1. aqueous cleavage of the Si-O bond of Si(CH2SiH3)(OH)2-OSiH3 (a cluster model of a low-k film or a silane's monolayer) by HF with H3O⁺, 3 further explicit waters, etchant at 1 mol/L, its parts already together, associative path: ωB97M-V/SMD//B3LYP-D4 (remark: this method missed its lab check) Δ‡G at 25 °C (greatest increase from the reactants or any preceding local minimum) 68.6 kJ mol⁻¹, log10 k (Eyring, per bond, k in s⁻¹, 25 °C, 1 M preassociated etchant) 0.8
2. gas-phase ion-pair formation e⁻ + SiCl3(OMe) → SiCl3⁻ + OCH3⁺ (rearranged) + e⁻: PBE0-D3(BJ)//ωB97X-D3(BJ) (remark: not checked against measurements) Eth (thermochemical, 0 K) 9.28 eV